DFT results

In the lab, bulk In2O3 (bixbyite, Ia-3) shows an optical gap of 3.71 eV. We ran PBE0@PBE on the (010) surface plane of indium oxide In2O3 (space group Pbcn) (thickness t = 11.0 Å) and found that its calculated minimum direct energy gap is 2.330 eV.
In the lab, In0.5Al0.5N (alloy, wurtzite, P63mc) shows an optical gap of 2.56 eV (film, sputtered on sapphire, degenerate n-type 10^20-10^21 cm-3, Burstein-Moss shifted). We ran PBE+D3 on the (11-20) surface plane of ordered In0.5Al0.5N (space group P3m1) (thickness t = 10.0 Å) and found that its calculated minimum direct energy gap is 0.976 eV.
Experimentally, AgGaSe2 (I-42d) has a band gap of 1.83 eV. When chalcopyrite AgGaSe2 (space group I-42d) is calculated with DFT-LDA (remark: doubtful: the gap is so narrow that the bands may be crossed or inverted), the calculated minimum direct energy gap is 0.119 eV.
We ran PBE0 on the (010) surface plane of Ge1 Si1 Sn1 (space group Cm) (slab thickness 8.4 Å, H-passivated) and found that its calculated minimum direct energy gap is 2.591 eV.